Compound	Symmetry	System	Functional	Magnetic moment [μ_B/atom]
Pb$_2$CrWO$_6$	Fm$\bar{3}$m	-0.8% uniaxial strain along [110]	DFT (PBEsol)	0.2
RhNi3	Pmmn	-	r2SCAN meta-GGA	0.9
V$_2$TeSe$_6$	P$\bar{3}$1m	on the lattice of Sn2TeSe6	BEEF-vdW	0.2
Ag$_2$MnGaSe$_4$	Aem2	-	TM	0.5
VBSbO	P4/nmm	-	HSE06 hybrid DFT	0.7
TaCo$_2$	Fd$\bar{3}$m	-	optB86b-vdW	0.1
BiV$_2$F$_9$	P321	-	optB88-vdW	0.3
Fe$_6$CAs$_2$	P$\bar{3}$1m	at 10 GPa	HSE03	1.7
Ba3ScFe2O9	P-3m1	-	HSE06 hybrid DFT	0.5
Co$_4$PtNi	P$\bar{6}$m2	-	DFT-LDA	1.3
sodium chromium oxide (NaCrO$_2$)	C2/m	-	DFT (PBEsol)	0.0
CoIn$_2$TiO$_6$	R3	+0.75% biaxial strain in the (0001) plane	HSE06 hybrid DFT	0.3